DFT results

Within ωB97X-D3(BJ), the vapor-phase conversion of Rh(CH2CHCH2)(CO)2 and GeH4 into RhH(CO)2 and GeH3CH2CHCH2 by exchange of ligands is found to have a reacting Rh-C bond length in reactant 1 of 2.17 Å, a Rh-C Mayer BO (reacting bond, reactant 1) of 1.51, a Hirshfeld partial charge on the Rh atom of the first reactant of 0.16 e, a d(Ge–H) of the reacting bond in the second reactant of 1.53 Å, a Mayer's bond order for the reacting germanium-hydrogen bond in the second-listed reactant of 0.96 and a Ge Hirshfeld charge (reactant 2) of 0.24 e.